Task: estimate the hybrid DFT (HSE06) result for a nanosheet of HfSnSeS3 (remark: doubtful: it includes the strain energy of another functional's geometry).
Answer: energy of mixing from Sn2SeS3 and Hf2SeS3 as such sheets 62.51 meV/atom

Task: estimate the hybrid DFT (HSE06) result for a nanosheet of HfSn3Se2S6 (remark: doubtful: it includes the strain energy of another functional's geometry).
Answer: energy of mixing from Sn2SeS3 and Hf2SeS3 as such sheets 28.13 meV/atom